First-principles data

tetragonal Cs₂RhBr₄F₂ (I4/mmm) by r²SCAN+rVV10 => E_form -1.58 eV per atom